First-principles data

1. orthorhombic Al8CuPt2Ir (C222, no. 21), neutral v_Pt defect (next to 8 Al and 2 Ir), 36 atoms per supercell, pure elements as reference: HSE06 (remark: doubtful: it includes the strain energy of another functional's geometry) defect formation enthalpy ΔH_f 2.20 eV
2. LiLuNiSn (F-43m), neutral O interstitial, 32-atom cell, from the pure elements: r²SCAN+rVV10 defect formation enthalpy ΔH_f -2.28 eV
3. tetragonal Al8In (I4/mmm, no. 139), (100)-oriented surface, 13.2 Å thick: LDA (remark: doubtful: it includes the strain energy of another functional's geometry) surface energy σ 0.96 J/m²
4. Ga4BNP4 (Cm): PBEsol (remark: without LO-TO splitting) highest-frequency Γ mode without LO–TO splitting 852 cm-1
5. Ba2SrPbSe4 (P2/m): DD-r²SCANH calculated width of the largest electronic gap close to E_F 3.308 eV, calculated E_gap (HOMO-LUMO) 3.308 eV
6. tetragonal FeVMn4Ge2N2 (I422, no. 97): PBEsol (remark: doubtful) density of states within about 0.4 eV of the Fermi energy 0.970 states/eV per atom, spin polarization near E_F -16.77 %, largest atomic spin magnetic moment 1.172 μB, mixing enthalpy with respect to I4/mcm Mn2FeGeN and I4/mcm Mn2VGeN 18.20 meV/atom
7. tetragonal Al2Ga2InP5 (I-4m2, no. 119), Cd_Ga defect, 1 of 6 replaced: PBEsol ΔE_sub 1.46 eV
8. monoclinic Hg2AsCl2 (C2/m, no. 12), neutral v_Cl defect (site 2 of 3), 40 atoms per supercell, pure elements as reference: PBEsol+D3(BJ) (remark: doubtful: it includes the strain energy of another functional's geometry) defect formation enthalpy ΔH_f 2.29 eV
9. rhombohedral Cu3CaS3 (R-3, no. 148): HSE06 density of states within about 0.4 eV of the Fermi energy 0.469 states/eV per atom
10. monoclinic Al8Cu2Co (C2/m, no. 12), (001)-oriented surface, 14.9 Å thick: HSE06 density of states within about 0.2 eV of the Fermi energy 0.277 states/eV per atom
11. hexagonal Ni3HfGe2 (P6_3/mmc, no. 194), neutral Hf_Ni defect (14-fold site), 36-site supercell: HSE06 density of states within about 0.4 eV of the Fermi energy 0.392 states/eV per atom
12. rhombohedral Ag4GeSb3Te8 (R-3m, no. 166), neutral v_Ag defect (site 1 of 2), 32-site supercell: HSE06 density of states within about 0.4 eV of the Fermi energy 0.274 states/eV per atom
13. BiSnSbTe4, neutral Sn_Sb defect in a sheet, 28-site supercell: PBEsol work function φ 4.97 eV
14. WTa3Se8, two-dimensional (2D) nanosheet: MS-PBEl work function φ 5.32 eV
15. K2Ge2F4ICl (Pm): PBEsol atomic volume 25.3 Å^3/atom
16. Zr2O, slab cut parallel to the (010) plane, ~8 Å thick, outermost Zr replaced by Ti: PBEsol+SOC magnetic moment 0.39 μB/atom
17. Ta3TiMo2Pt2 (I4mm): r2SCAN atomic volume 16.4 Å^3/atom
18. monoclinic CaOBr (C2/m, no. 12), two-dimensional (2D) nanosheet, 1 monolayer: HSE06+D3 CBM depth below vacuum 3.46 eV
19. La2Ir2Pt2P3 (I-4m2), neutral P vacancy (4-fold site), 36-atom cell, from the pure elements: PBEsol (remark: doubtful: it relaxed to a cell whose proportions differ from the given one's by over 8%) defect formation enthalpy ΔH_f 3.79 eV
20. tetragonal FeHfGe (P4/nmm, no. 129), (001)-oriented surface, 18.7 Å thick: HSE06 (remark: doubtful: it includes the strain energy of another functional's geometry) surface energy σ 1.11 J/m²
21. tetragonal CuMgP (P4/nmm, no. 129), (001)-oriented surface, 6.1 Å thick: LDA (remark: doubtful: it includes the strain energy of another functional's geometry) surface energy σ 0.92 J/m²
22. tetragonal Ta2Si (I4/mcm, no. 140), Hf_Ta defect, 1 of 16 replaced: MS-PBEl density of states within about 0.4 eV of the Fermi energy 0.568 states/eV per atom
23. CaCrF6 (R-3), Zn substituting for Ca, 1 in 4: r2SCAN net μ_spin per cell 8 μB, largest atomic spin magnetic moment 1.721 μB
24. orthorhombic Ag2CuNi4 (Cmcm, no. 63): MACE-MPA-0 (machine-learned potential) transverse wave speed c_T in a polycrystalline solid 2.490 km/s, Debye temperature derived from elastic moduli 352.1 K